HSE06+D3 gives trigonal BeTe (P-3m1, #164) a theoretical smallest direct gap of 3.460 eV and a hole mass (harmonic mean over directions) of 0.345 m_e. Experimentally, BeTe (F-43m) has a smallest direct gap of 4.1 eV (298 K).

DFT (PBEsol) gives orthorhombic Mg₃SSe₂ (Immm, #71) a theoretical smallest direct gap of 1.961 eV.

LC-ωPBE gives MgSiO3 post-perovskite (Cmcm) (at 1.5 GPa) a theoretical smallest direct gap of 13.27 eV and a median energy of the optical transitions of 22.15 eV. When MgSiO3 (enstatite, Pbca) at ambient pressure is measured, the band gap is 8.8 eV (300 K, normal-incidence specular reflectance).

DFT (LDA) gives monoclinic Si₂C₃ (C2/m, #12) a theoretical smallest direct gap of 1.585 eV.